First-principles data

GGA-PBE predicts that InGa2N3 (space group P3m1, No. 156) has a computed band gap of 0.38 eV.

GGA-PBEsol gives rock-salt ScS (space group Fm-3m) a density of states within about 0.2 eV of the Fermi level of 0.507 states/eV per atom and a mean Fermi velocity of 7.512 10⁵ m/s.